## Mg2SeS (space group #115), (1 1 2) face
r²SCAN results
ionization energy (IE) calculated with a semilocal XC functional: 6.59 eV
semi-local DFT electron affinity (EA): 3.12 eV